DFT results

The (2 -2 1) surface of Ni9 O10 (space group P-1) was studied in r²SCAN, where its E_surf equals 1.11 J/m².
The (01-18) surface of Mg2SeS (space group R3m) was studied in r²SCAN, where its E_surf equals 0.59 J/m².
The (1 0 1) surface of tribarium silicate (space group I4/mcm) was studied in r²SCAN, where its E_surf equals 0.81 J/m².
The (1 1 0) surface of beta-YPS was studied in r²SCAN, where its E_surf equals 1.12 J/m².
Within r²SCAN, the (10-11) surface of B2 Ca3 Ni7 (space group R-3m) (non-spin-polarized) is found to have an E_surf of 1.54 J/m².
The (1 1 1) surface of lithium zinc phosphide (space group F-43m) was studied in r²SCAN (remark: may be polar), where its E_surf equals 0.72 J/m².
The (4 0 1) surface of I3 Se1 (space group C2/m) was studied in r2SCAN+rVV10, where its E_surf equals 0.14 J/m².
The (-111) surface of Hf3ZrO8 (space group P1) was studied in r²SCAN, where its E_surf equals 1.43 J/m².
Within r²SCAN, the (11-22) surface of Ba1 Mg1 O2 (space group P3121) is found to have an E_surf of 1.07 J/m².
Within r2SCAN+rVV10, the (310) surface of Ca3PN (space group Pm-3m) is found to have an E_surf of 1.14 J/m².
Within r²SCAN, the (1 0 0) surface of kesterite AgCuZnSnSe4 is found to have an E_surf of 0.55 J/m².
Within r²SCAN, the (2 1 0) surface of double perovskite K2LiInF6 is found to have an E_surf of 0.50 J/m².